{"compound": "rorisite (CaFCl)", "system": "+3% biaxial strain in the (001) plane", "method": "DFT-PBEsol", "remark": "doubtful", "hole effective mass (harmonic mean over directions) [m₀]": 1.567}
{"compound": "PbZnS₂", "space_group": "P6₃mc", "method": "DFT-PBEsol", "hole effective mass (harmonic mean over directions) [m₀]": 0.587}
{"compound": "zinc-blende ZnSe", "system": "+2.25% biaxial strain in the (001) plane", "method": "PW91", "hole effective mass (harmonic mean over directions) [m₀]": 0.201, "ΔE vs. the undeformed cell [meV per atom]": 5.063, "mean in-plane stress (negative in compression) [GPa]": 1.558, "measured": "unstrained ZnSe (zincblende, F-43m): hole mass 0.6 m_e"}
{"compound": "Ca₂ZnN₂", "space_group": "I4/mmm", "method": "PBE+D3(BJ)", "hole effective mass (harmonic mean over directions) [m₀]": 0.775}
{"compound": "Ga₃BP₄", "space_group": "P4̄3m", "method": "r²SCAN+D3(BJ)", "hole effective mass (harmonic mean over directions) [m₀]": 0.306, "BP–GaP mixing energy (F4̄3m endmembers as reference) [meV per atom]": 145.7}
{"compound": "calcite calcium carbonate", "method": "DFT-PBEsol", "hole effective mass (harmonic mean over directions) [m₀]": 2.449}
{"compound": "cubic strontium dichloride", "method": "optB88-vdW", "hole effective mass (harmonic mean over directions) [m₀]": 1.054}
{"compound": "InGaAlP3", "space_group": "Imm2", "method": "MS2", "hole effective mass (harmonic mean over directions) [m₀]": 0.279}